Simulation summary

With r2SCAN + T-matrix and Boltzmann transport, we obtain for the point defect Gd(Ga) in zinc indium gallium oxide ZnInGaO₄ (space group R3m) (ordered model, neutral, 1e20 defects/cm³) (remark: this method missed its lab check; the real, disordered material conducts heat much less well) a lattice thermal conductivity perpendicular to the c axis at 300 K of 21.3 W/mK and a κL ∥ c at 300 K of 14.8 W/mK.
With rev-vdW-DF2 on r2SCAN+rVV10 geometries, we obtain for one NH3 molecule in Si₂₈B₆P₄O₇₅ glass (a borophosphosilicate with Si, B and P in the atomic proportions 14:3:2) (at one cell's bottleneck, in a ring of 9 Si, 1 B, 2 P and 12 O atoms, centred 2.25 Å from the nearest atom of the undisturbed glass, closest contact H to O 2.10 Å) (remark: not checked against measurements; the glass is a bond-switching model; the barrier is only a lower bound for its path; a lower path may be missing) an Ea for permeation (highest transition state on the easiest route through the glass vs. the free gas) of 0.21 eV and a diffusion activation energy ED (maximum along the most favourable pathway through the glass, measured from the most stable site) of 1.57 eV.
Calculations on the reaction Mo(cyclo[C(CHCH3)CHCHCHCHCH])(PhEt)* → Mo(PhEt)* + cyclo[C(CHCH3)CHCHCHCHCH]* on Mo(111) (PhEt: ethylbenzene) with harmonic transition-state theory on rev-vdW-DF2 (remark: this method missed its lab check on barriers; an adsorbate's ring lies on the surface, and has nearly left its metal; the barrier may be too low, as DFT didn't follow the whole path) yield a log10 of the forward rate constant in s⁻¹ at 200 °C of 7.7, a log10 of the forward rate constant in s⁻¹ at 300 °C of 8.6 and a log10 of the forward rate constant in s⁻¹ at 400 °C of 9.2.
With r2SCAN+rVV10//rev-vdW-DF2, we obtain for the surface reaction Al(CH₃)₃Cl* + RuCl(CO)₃* ⟶ Ru(CH₃)Cl(CO)₃* + Al(CH₃)₂Cl* on the Al/Ru-terminated RuAl(110) slab (remark: this method puts whole depositions too far uphill; the slab's lower magnetic state isn't used) a reaction energy at infinite separation of the adsorbed species of -1.19 eV.